Task: estimate the DFT (r2SCAN) result for Ca3Pb2Bi2O12 (R-3).
Answer: average volume per atom 14.4 A^3/atom